Computed values

We ran hybrid DFT (HSE06) on YScGeSiO7 (P1) (remark: doubtful: it includes the strain energy of another functional's geometry) and found that its mixing enthalpy with respect to Cm Y₂GeSiO₇ and Cm Sc₂GeSiO₇ is -1.856 meV atom⁻¹.